Calculations on interstitial H in Mg3Zn3Te4Se2 (P-4m2) with the study of a defect (r2SCAN, against HSE06's band edges) yield a defect formation energy at mid-gap under the most favorable growth conditions of 1.50 eV.
Calculations on the (001) surface plane of TiWO2(PO4)2 (P4/n) with r2SCAN+U+rVV10 yield an ionisation energy I at the semilocal level of 8.72 eV and an electron affinity (semilocal DFT) of 5.36 eV.
Calculations on HfV26N27 (P-6m2) with r2SCAN yield an average volume per atom of 9 Å3/atom.
Calculations on Ti4F15 (P21) with r2SCAN+U+rVV10 yield a formation energy of -3.6 eV atom⁻¹.
As measured, Tm4Si2O7S3 (I41/amd) has a density of 6.942 g/cm³ (calculated from X-ray cell). Calculations on Tm4Si2O7S3 (I41/amd) with r2SCAN yield a mass density of 7.02 g/cm³ and a signed distance to the hull of all other phases (positive above) of 17 meV atom⁻¹.
Calculations on MgSi8As10 (C2/m) with r2SCAN+rVV10 yield a mean surface energy of the equilibrium morphology of 0.41 J/m^2, a relative area of the most exposed facet family in the Wulff construction of 36 %, an ECS flatness of 1.8, an elongation of the Wulff shape of 2.45, a particle sphericity from the Wulff construction of 0.73 and an energy of formation for a particle 5 nanometres in size of 0.039 eV atom⁻¹.
Calculations on Nb12O29 (C2/m) with r2SCAN yield a mass density of 4.55 g/cm³, a signed distance to the hull of all other phases (positive above) of -7 meV atom⁻¹, an E_coh per atom of 6.77 eV atom⁻¹ and a density of states at the Fermi level of 0.16 per eV per atom.
Calculations on CsLu9In8Se18 (C2/m) with r2SCAN yield a mass density of 6.68 g/cm³, a signed distance to the hull of all other phases (positive above) of 50 meV atom⁻¹ and an E_coh per atom of 4.39 eV atom⁻¹.